Q: What does DFT (PBEsol) give for CrC [I41/amd, No. 141] (at the lattice parameters of CrB) (remark: doubtful: a control may not isolate what it is meant to, or may not be quite as described)?
A: The net spin moment is 0.11 μB per atom.

Task: estimate the DFT-LDA result for PuSe2 [P4/nmm] (+1.5% biaxial strain in the (001) plane, other dimensions held).
Answer: net spin moment 1.64 μB per atom

Q: What does WC give for Ti2PtAl3 [P63/mmc, No. 194] (+3% equibiaxial strain in (0001)) (remark: doubtful)?
A: The net spin moment is 0.16 μB per atom.

Q: What does r2SCAN meta-GGA give for ScPtCo2 [P4/mmm, No. 123] (90° spiral magnetic order) (remark: doubtful: it relaxed to a cell whose proportions differ from the given one's by over 8%)?
A: The net spin moment is 0.00 μB per atom.

Task: estimate the BEEF-vdW result for TiNb2WSe8 [Pmm2, No. 25] (remark: doubtful).
Answer: net spin moment 0.09 μB per atom

Q: What does optB86b-vdW give for Ru3Co4Sn2 [P-3m1, No. 164] (remark: not the ground state)?
A: The net spin moment is 0.31 μB per atom.

Q: What does HSE12s give for VTe [Cmcm, No. 63] (+1% equibiaxial strain in (001))?
A: The net spin moment is 0.00 μB per atom.

Q: What does HSE06 hybrid DFT give for Ca3HfMn2O9 [P-3m1, No. 164]?
A: The net spin moment is 0.00 μB per atom.

Q: What does DFT (PBEsol) give for V2Mo2O7 [C2/m, No. 12]?
A: The net spin moment is 0.37 μB per atom.

Experiment gives Sr2IrO4 (I41/acd) a saturation moment per atom of 0.0071 μB (polycrystal, 5 K, weak ferromagnet, moment at 70 kOe, vibrating sample magnetometer).
Task: estimate the optB88-vdW result for Sr2IrO4 [P2/m, No. 10].
Answer: net spin moment 0.14 μB per atom

Q: What does AM05 give for Co2AgCu2In [P-6m2]?
A: The net spin moment is 0.51 μB per atom.

Q: What does DFT (PBEsol) give for InMn4NiSe8 [F-43m, No. 216]?
A: The net spin moment is 0.98 μB per atom.

Q: What does PBE0-1/3 give for CuZrF6 [P-1, No. 2]?
A: The net spin moment is 0.12 μB per atom.

Task: estimate the r2SCAN+rVV10 result for O'3-NaNiO2 (-1.5% equibiaxial strain in (001)).
Answer: net spin moment 0.25 μB per atom

Q: What does PBEsol+SOC give for Pb2FeMoO6 [I4/m, No. 87]?
A: The net spin moment is 0.40 μB per atom.

Task: estimate the DFT (PBEsol) result for TlCrIO6 [C2, No. 5] (spin-parallel state).
Answer: net spin moment 0.22 μB per atom

Task: estimate the DFT (PBE) result for Y10FeCd3 [P63/mmc, No. 194].
Answer: net spin moment 0.00 μB per atom

Q: What does r2SCAN+SOC give for Y3TiO [Pm-3m]?
A: The net spin moment is 0.60 μB per atom.

Task: estimate the DFT (PBEsol) result for Ti4MoCu3 [P4/mmm] (-2.4% uniaxial strain along [100]).
Answer: net spin moment 0.22 μB per atom

Q: What does HSE03 give for Ni2FeCo [I-4m2, No. 119]?
A: The net spin moment is 1.59 μB per atom.

Q: What does DFT (PBEsol) give for Ta2MnSe4 [C2/m] (spins 120° spiral)?
A: The net spin moment is 0.00 μB per atom.

Task: estimate the B3LYP result for BaOsF6 [R-3m, No. 166] (at 10 GPa).
Answer: net spin moment 0.25 μB per atom

Task: estimate the r2SCAN meta-GGA result for Sc4NiIn3 [P4/mmm, No. 123] (FM state).
Answer: net spin moment 0.12 μB per atom

Task: estimate the DFT (PBEsol) result for Pb2FeTaO6 [P4/mmm, No. 123] (remark: not the ground state).
Answer: net spin moment 0.36 μB per atom